Relaxed structures from a DFT study of Ta on Si's site at the Si core of the 30° Shockley partial in SiC (F-43m)

They can include metastable forms and reference structures, such as a clean host or a free molecule. Learned potentials proposed many of the starting structures, and made any amorphous part.

The defect in the dipole's cell (C288Si287Ta, charge -1), relaxed in r2SCAN:
576
Lattice="16.4965 -15.1155 0.7512 15.6266 15.1155 -0.6638 0 0 12.3218" pbc="T T T"
C 9.612 7.222 -0.266
Si 20.334 5.352 -0.174
C 20.32 7.229 -0.176
Si 11.405 7.849 -0.185
Si 22.09 7.862 -0.23
C 11.429 9.746 -0.16
Si 13.27 2.824 -0.094
C 13.222 4.71 -0.144
C 18.57 4.717 -0.132
Si 15 5.337 -0.126
C 14.987 7.224 -0.133
Si 16.765 7.85 -0.131
C 16.772 9.737 -0.103
Si 13.224 10.369 -0.102
Si 18.549 10.362 -0.123
C 18.571 12.247 -0.069
Si 11.667 0.299 0.042
C 13.278 12.262 -0.029
Si 15.075 12.897 -0.014
C 9.973 -0.365 0.117
C 13.498 -2.837 0.168
Si 9.99 -2.252 0.232
Si 20.594 -2.184 0.188
C 22.527 -5.335 0.319
Si 8.253 -4.814 0.368
Si 24.341 -4.728 0.423
C 8.273 -2.994 0.363
C 6.462 -5.39 0.454
C 24.445 -2.83 0.478
Si 4.708 -2.234 0.549
Si 26.214 -2.188 0.708
C 4.736 -0.339 0.661
Si 3.05 0.319 0.747
C 31.687 -0.321 0.846
Si 29.934 0.318 0.9
C 3.238 2.209 0.917
C 26.321 -0.292 0.96
Si 5.061 2.819 0.979
Si 26.526 2.896 1.133
C 5.1 4.711 1.062
C 24.754 2.342 1.244
C 26.545 4.766 1.167
Si 6.909 5.314 1.193
C 7.368 -0.502 1.263
C 8.785 2.143 1.32
C 10.526 4.698 1.331
Si 22.992 5.391 1.282
C 22.982 7.257 1.293
Si 8.718 7.85 1.257
Si 10.568 2.806 1.386
Si 21.261 2.853 1.394
C 15.901 4.711 1.421
C 21.232 4.733 1.357
Si 12.315 5.33 1.381
Si 17.674 5.339 1.41
C 12.305 7.223 1.368
C 17.656 7.224 1.404
Si 14.094 7.848 1.406
Si 19.43 7.851 1.376
C 14.108 9.741 1.436
C 19.43 9.732 1.399
Si 15.895 10.368 1.449
C 23.103 -0.33 1.454
Si 19.589 0.323 1.544
C 14.178 2.195 1.469
C 19.51 2.207 1.453
Si 15.948 2.824 1.467
C 15.938 12.259 1.513
Si 17.724 12.894 1.499
C 12.523 -0.326 1.62
C 17.838 -0.318 1.577
Si 9.003 0.268 1.573
Si 14.278 0.308 1.581
Si 24.738 0.523 1.583
C 14.403 -12.902 1.693
Si 16.188 -12.27 1.674
C 16.232 -10.382 1.733
Si 18.02 -9.754 1.746
Si 16.22 -4.719 1.742
C 16.167 -2.835 1.69
Si 12.61 -2.21 1.708
Si 17.932 -2.205 1.687
Si 12.692 -9.734 1.78
C 12.69 -7.856 1.799
C 18.033 -7.865 1.768
Si 14.466 -7.23 1.769
Si 19.824 -7.241 1.804
C 14.445 -5.348 1.756
C 19.813 -5.348 1.783
Si 10.889 -4.733 1.819
Si 21.601 -4.723 1.833
C 10.854 -2.853 1.784
C 21.567 -2.827 1.756
Si 7.36 -2.302 1.844
Si 23.359 -2.182 1.841
C 23.419 -7.892 1.924
Si 9.135 -7.245 1.897
C 9.123 -5.378 1.911
C 25.236 -5.361 1.994
Si 5.576 -4.763 2.009
C 5.59 -2.892 2.039
Si 27.04 -4.741 2.129
Si 5.799 0.274 2.117
C 27.104 -2.843 2.225
Si 28.906 -2.22 2.28
C 2.192 -0.326 2.28
Si 0.446 0.316 2.33
C 29.038 -0.322 2.421
Si 27.307 0.326 2.509
C 5.989 2.151 2.51
C 27.38 2.226 2.643
Si 25.66 5.387 2.729
Si 7.818 2.743 2.784
Si 23.889 2.947 2.813
C 7.815 4.66 2.768
C 23.876 4.798 2.808
Si 9.609 5.313 2.846
C 9.614 7.217 2.82
Si 22.092 7.869 2.849
C 22.163 2.221 2.923
C 13.219 4.706 2.937
C 18.571 4.718 2.947
Si 20.336 5.353 2.905
C 14.987 7.224 2.947
C 20.322 7.233 2.904
Si 11.406 7.847 2.899
Si 16.767 7.852 2.95
C 11.429 9.745 2.926
Si 22.218 0.328 3.021
C 11.482 2.182 2.967
C 16.851 2.199 3.016
Si 13.263 2.818 2.989
Si 18.61 2.834 2.989
Si 14.999 5.335 2.955
C 16.779 9.741 2.977
Si 13.222 10.368 2.982
Si 18.559 10.368 2.957
C 18.602 12.259 3.01
C 15.187 -0.321 3.125
C 20.485 -0.312 3.102
Si 11.584 0.301 3.135
Si 16.936 0.313 3.103
C 13.274 12.262 3.06
Si 15.066 12.897 3.071
C 17.061 -12.904 3.204
Si 18.858 -12.274 3.216
C 13.508 -2.841 3.248
C 18.853 -2.834 3.244
Si 15.266 -2.204 3.217
C 9.79 -0.345 3.217
Si 13.532 -12.263 3.253
C 13.568 -10.375 3.304
C 18.907 -10.385 3.286
Si 20.704 -9.764 3.343
Si 15.348 -9.747 3.283
C 15.355 -7.861 3.305
Si 17.136 -7.233 3.305
C 11.784 -5.358 3.344
C 17.12 -5.348 3.29
Si 13.551 -4.722 3.297
Si 18.899 -4.719 3.305
Si 9.945 -2.219 3.316
Si 20.623 -2.195 3.26
C 10.031 -7.865 3.41
C 20.723 -7.868 3.358
Si 11.802 -7.233 3.351
Si 22.517 -7.243 3.434
C 22.526 -5.334 3.4
C 24.343 -2.76 3.444
C 6.455 -5.373 3.534
Si 8.218 -4.733 3.454
Si 24.321 -4.692 3.485
C 8.178 -2.817 3.455
Si 4.77 -2.242 3.626
Si 26.191 -2.188 3.75
C 4.948 -0.35 3.717
Si 3.15 0.304 3.809
C 31.66 -0.323 3.934
Si 24.771 0.523 3.949
C 26.421 -0.316 4.047
Si 29.914 0.319 3.991
C 3.262 2.198 3.991
Si 5.077 2.81 4.052
C 5.107 4.707 4.135
Si 26.537 2.903 4.218
C 26.55 4.771 4.248
C 24.78 2.339 4.331
Si 6.911 5.315 4.269
Si 8.714 7.864 4.33
C 8.751 2.124 4.419
C 10.519 4.688 4.415
C 21.231 4.73 4.434
Si 22.989 5.392 4.366
C 12.305 7.219 4.45
C 22.981 7.258 4.372
C 14.179 2.194 4.547
C 19.507 2.206 4.531
Si 10.555 2.792 4.474
Si 15.948 2.824 4.545
Si 21.261 2.847 4.467
C 15.901 4.711 4.501
Si 12.313 5.324 4.463
Si 17.674 5.339 4.489
C 17.656 7.223 4.484
Si 14.094 7.845 4.487
Si 19.429 7.85 4.456
C 14.109 9.738 4.516
C 19.428 9.73 4.483
Si 15.896 10.367 4.529
C 23.192 -0.278 4.58
Si 14.281 0.308 4.642
Si 19.582 0.319 4.625
C 15.941 12.258 4.589
Si 17.727 12.895 4.572
C 12.529 -0.329 4.667
C 17.833 -0.318 4.658
C 14.397 -12.901 4.775
Si 16.183 -12.268 4.755
C 16.23 -10.38 4.814
Si 18.019 -9.75 4.826
C 18.033 -7.861 4.849
C 14.445 -5.347 4.839
Si 16.22 -4.719 4.823
C 10.854 -2.859 4.838
C 16.169 -2.835 4.77
C 21.572 -2.812 4.837
Si 12.608 -2.213 4.775
Si 17.937 -2.203 4.761
Si 8.931 0.26 4.825
Si 12.694 -9.732 4.862
C 12.692 -7.854 4.882
Si 14.468 -7.228 4.85
Si 19.824 -7.237 4.885
C 19.816 -5.343 4.863
Si 10.889 -4.736 4.885
Si 21.606 -4.709 4.91
Si 23.359 -2.146 4.885
C 23.419 -7.888 5.002
Si 9.135 -7.247 4.957
C 9.124 -5.382 4.956
C 25.224 -5.335 5.061
Si 5.573 -4.768 5.101
Si 7.338 -2.296 5.105
Si 27.029 -4.735 5.208
C 5.577 -2.901 5.152
C 27.065 -2.837 5.298
C 2.204 -0.324 5.324
Si 28.884 -2.212 5.36
Si 0.454 0.316 5.386
Si 5.722 0.291 5.371
C 29.009 -0.315 5.521
Si 27.255 0.339 5.602
C 5.956 2.176 5.608
C 7.34 -0.49 5.684
C 27.379 2.232 5.729
C 7.809 4.67 5.849
Si 25.655 5.392 5.808
Si 7.799 2.758 5.874
Si 23.891 2.911 5.88
C 23.879 4.781 5.883
Si 9.605 5.318 5.926
C 9.611 7.225 5.894
Si 22.09 7.863 5.929
C 11.499 2.183 6.046
C 22.156 2.232 5.999
C 13.223 4.709 6.017
C 18.569 4.717 6.027
Si 15.001 5.336 6.035
Si 20.334 5.352 5.982
C 14.988 7.223 6.028
C 20.32 7.229 5.983
Si 11.405 7.85 5.977
Si 16.765 7.85 6.03
C 11.426 9.747 6.001
Si 18.549 10.362 6.038
Si 22.243 0.352 6.079
C 16.848 2.198 6.096
Si 13.27 2.823 6.067
Si 18.607 2.834 6.066
C 16.774 9.737 6.058
Si 13.221 10.368 6.059
C 18.572 12.247 6.092
C 13.273 12.261 6.13
Si 15.072 12.898 6.147
C 15.17 -0.32 6.206
C 20.496 -0.302 6.166
Si 11.667 0.298 6.203
Si 16.927 0.313 6.181
C 17.064 -12.904 6.278
Si 13.53 -12.263 6.336
Si 18.863 -12.275 6.29
C 13.497 -2.837 6.327
C 18.85 -2.831 6.321
Si 15.259 -2.204 6.295
Si 20.617 -2.185 6.323
C 9.973 -0.365 6.278
C 13.568 -10.375 6.386
C 18.908 -10.385 6.361
Si 20.706 -9.767 6.418
Si 15.348 -9.747 6.364
C 15.356 -7.862 6.386
C 20.723 -7.871 6.437
Si 11.798 -7.229 6.432
Si 17.136 -7.233 6.385
C 11.776 -5.351 6.425
C 17.121 -5.348 6.37
Si 13.546 -4.718 6.377
Si 18.898 -4.717 6.384
Si 9.989 -2.252 6.393
C 10.022 -7.851 6.49
Si 22.515 -7.243 6.515
C 22.52 -5.334 6.48
Si 8.253 -4.814 6.528
C 8.273 -2.994 6.524
C 24.32 -2.758 6.503
C 6.462 -5.39 6.614
Si 24.31 -4.684 6.558
Si 4.708 -2.234 6.711
Si 26.148 -2.172 6.824
C 4.736 -0.338 6.822
Si 3.051 0.319 6.908
C 31.685 -0.321 7.007
C 26.309 -0.283 7.112
Si 29.932 0.319 7.059
C 3.238 2.21 7.078
Si 5.061 2.82 7.139
C 5.1 4.712 7.222
Si 26.524 2.9 7.292
C 26.545 4.769 7.327
C 7.369 -0.501 7.424
C 24.75 2.353 7.404
Si 6.909 5.315 7.353
Si 22.991 5.395 7.439
Si 8.713 7.861 7.409
C 8.786 2.144 7.481
Si 10.569 2.807 7.547
Si 21.258 2.863 7.537
C 10.527 4.699 7.491
C 21.23 4.74 7.512
Si 12.316 5.33 7.542
C 12.306 7.224 7.529
C 22.982 7.26 7.452
Si 19.431 7.851 7.536
C 23.081 -0.294 7.632
C 14.178 2.195 7.63
C 19.508 2.211 7.61
Si 15.948 2.824 7.627
C 15.901 4.711 7.582
Si 17.674 5.339 7.57
C 17.657 7.224 7.565
Si 14.094 7.848 7.567
C 14.108 9.741 7.596
C 19.431 9.732 7.56
Si 15.895 10.367 7.61
C 17.835 -0.316 7.732
Si 9.004 0.268 7.734
Si 14.278 0.308 7.741
Si 19.585 0.326 7.69
Si 24.729 0.532 7.728
C 15.937 12.259 7.673
Si 17.724 12.894 7.66
Si 16.188 -12.27 7.835
C 16.163 -2.835 7.845
Si 17.926 -2.203 7.833
C 12.523 -0.326 7.781
C 14.403 -12.902 7.854
C 16.232 -10.382 7.894
Si 18.02 -9.754 7.906
Si 12.692 -9.733 7.94
C 18.032 -7.865 7.93
Si 14.466 -7.23 7.929
C 14.445 -5.348 7.917
C 19.809 -5.347 7.944
Si 16.219 -4.719 7.9
C 10.854 -2.853 7.944
C 21.543 -2.822 7.912
Si 12.61 -2.209 7.869
Si 23.305 -2.146 7.921
C 12.69 -7.855 7.96
Si 19.822 -7.24 7.964
Si 10.889 -4.732 7.979
Si 21.594 -4.718 7.987
Si 7.361 -2.302 8.005
C 23.418 -7.89 8.083
Si 9.136 -7.243 8.057
C 9.124 -5.377 8.072
C 25.222 -5.335 8.137
Si 5.576 -4.763 8.17
C 5.59 -2.892 8.2
Si 27.03 -4.734 8.282
Si 5.8 0.274 8.278
C 27.07 -2.834 8.36
Si 28.893 -2.217 8.429
C 2.191 -0.326 8.441
Si 0.446 0.316 8.49
C 29.032 -0.321 8.579
Si 27.302 0.329 8.66
C 5.989 2.151 8.67
C 27.379 2.229 8.803
Si 7.818 2.743 8.945
C 7.814 4.661 8.928
Si 25.662 5.393 8.889
Si 23.886 2.964 8.968
C 23.876 4.81 8.968
Si 9.607 5.316 9.003
C 9.611 7.223 8.973
Si 22.093 7.871 9.01
Si 22.189 0.386 9.145
C 11.482 2.182 9.128
C 22.15 2.259 9.073
Si 13.263 2.818 9.15
Si 18.61 2.835 9.148
C 13.219 4.706 9.098
C 18.572 4.719 9.108
Si 14.999 5.335 9.116
Si 20.337 5.355 9.065
C 14.988 7.224 9.108
C 20.323 7.234 9.064
Si 11.404 7.851 9.056
Si 16.767 7.851 9.111
C 16.779 9.741 9.138
C 11.425 9.75 9.079
Si 13.22 10.37 9.138
Si 18.559 10.367 9.118
C 16.852 2.199 9.177
C 13.267 12.264 9.212
C 18.602 12.259 9.17
Si 15.064 12.897 9.228
C 15.187 -0.321 9.286
C 20.474 -0.299 9.258
Si 11.585 0.302 9.296
Si 16.936 0.313 9.262
C 17.06 -12.905 9.364
Si 13.532 -12.262 9.413
Si 18.858 -12.275 9.376
C 18.905 -10.386 9.447
Si 15.348 -9.747 9.443
C 13.509 -2.841 9.408
C 18.829 -2.832 9.395
Si 15.267 -2.205 9.376
Si 20.582 -2.186 9.387
C 9.79 -0.344 9.378
C 13.567 -10.375 9.465
Si 20.702 -9.766 9.503
C 15.354 -7.862 9.465
C 20.72 -7.871 9.519
Si 11.803 -7.231 9.512
Si 17.134 -7.234 9.466
C 11.785 -5.357 9.505
C 17.117 -5.349 9.451
Si 13.552 -4.721 9.458
Si 18.894 -4.72 9.463
C 24.346 -2.761 9.531
Si 9.945 -2.218 9.478
C 10.032 -7.862 9.57
Si 22.513 -7.25 9.592
C 22.516 -5.34 9.555
Si 8.218 -4.733 9.615
Si 24.306 -4.708 9.642
C 8.179 -2.817 9.616
C 6.455 -5.372 9.695
Si 4.77 -2.243 9.786
Si 26.216 -2.175 9.909
C 4.948 -0.35 9.878
Si 3.149 0.304 9.97
C 31.658 -0.322 10.093
Si 24.788 0.563 10.077
C 26.417 -0.308 10.211
Si 29.911 0.32 10.15
C 3.262 2.197 10.152
Si 5.077 2.809 10.213
C 5.106 4.706 10.295
Si 26.544 2.913 10.378
C 26.553 4.778 10.409
Si 6.911 5.313 10.43
C 24.785 2.362 10.487
Si 22.99 5.396 10.529
C 22.981 7.26 10.534
Si 8.716 7.858 10.488
C 8.751 2.125 10.58
Si 10.555 2.793 10.634
Si 21.257 2.86 10.628
C 10.518 4.689 10.573
C 21.23 4.738 10.598
Si 12.312 5.325 10.623
C 12.303 7.221 10.608
C 17.656 7.223 10.645
Si 14.093 7.846 10.646
Si 19.43 7.85 10.618
C 19.428 9.729 10.644
C 23.161 -0.142 10.684
C 14.18 2.194 10.708
C 19.507 2.209 10.694
Si 15.95 2.824 10.707
C 15.902 4.711 10.662
Si 17.675 5.339 10.65
C 14.108 9.74 10.674
Si 15.895 10.367 10.688
C 15.939 12.259 10.747
Si 17.726 12.895 10.731
C 12.53 -0.329 10.829
C 17.831 -0.317 10.821
Si 14.282 0.308 10.803
Si 19.576 0.324 10.785
C 14.395 -12.901 10.935
Si 16.182 -12.269 10.916
C 16.166 -2.835 10.933
Si 12.61 -2.213 10.937
Si 17.931 -2.202 10.921
C 16.228 -10.381 10.975
Si 18.017 -9.753 10.987
Si 12.697 -9.728 11.022
C 12.693 -7.852 11.043
C 18.029 -7.866 11.01
Si 14.468 -7.227 11.011
Si 19.818 -7.249 11.047
C 19.804 -5.356 11.027
C 14.445 -5.346 11
Si 10.89 -4.736 11.046
Si 16.219 -4.72 10.984
C 10.855 -2.858 10.999
C 21.466 -2.848 10.965
Si 8.932 0.261 10.986
Si 9.136 -7.246 11.119
C 9.125 -5.381 11.117
Si 21.593 -4.74 11.066
C 23.419 -7.89 11.162
C 25.227 -5.34 11.217
Ta 23.361 -2.108 11.153
Si 5.573 -4.768 11.263
C 5.577 -2.901 11.313
Si 7.338 -2.296 11.266
Si 27.034 -4.736 11.366
C 27.078 -2.836 11.459
Si 28.894 -2.211 11.519
C 2.204 -0.324 11.485
Si 0.453 0.316 11.546
Si 5.722 0.291 11.532
C 29.01 -0.315 11.681
C 7.34 -0.49 11.845
Si 27.258 0.34 11.769
C 5.956 2.176 11.769
C 27.378 2.232 11.889
Si 7.799 2.758 12.035
Si 23.897 2.913 12.045
C 7.809 4.669 12.01
C 23.88 4.782 12.046
Si 25.657 5.393 11.971
Si 9.606 5.316 12.086
C 11.498 2.183 12.206
C 22.155 2.244 12.165
Si 18.608 2.833 12.232
C 20.492 -0.301 12.331
Si 16.928 0.313 12.346
Si 22.225 0.375 12.262
C 16.85 2.198 12.259
C 17.064 -12.905 12.438
C 15.171 -0.32 12.369
Si 13.53 -12.263 12.498
Si 18.862 -12.276 12.451
C 13.568 -10.376 12.546
C 18.908 -10.386 12.522
Si 15.348 -9.748 12.526
C 15.355 -7.862 12.547
Si 17.135 -7.234 12.547
C 17.119 -5.349 12.532
Si 13.547 -4.718 12.539
Si 18.895 -4.724 12.55
C 18.84 -2.835 12.49
Si 15.26 -2.204 12.459
Si 20.706 -9.77 12.579
C 20.723 -7.874 12.598
Si 11.798 -7.228 12.593
C 11.776 -5.351 12.586
C 10.023 -7.851 12.651
Si 22.517 -7.25 12.677
